With r2SCAN, we obtain for a 2D sheet of ordered PtS0.25Se1.75 (Pm, No. 6) (2 layers) (remark: doubtful) an ionisation energy of 5.00 eV.
With HSE06, we obtain for a 2D sheet of GeTiO3 an ionisation energy of 6.31 eV.
Calculations on the (001) orthorhombic perovskite strontium hafnium oxide surface (Pnma, No. 62) (5.7 Å film) with PBEsol yield an ionisation energy of 5.32 eV.
With PBE, we obtain for the (11-20) CuFeOSe surface (P3m1, No. 156) (5.2 Å film) (remark: not the ground state) an ionisation energy of 5.16 eV.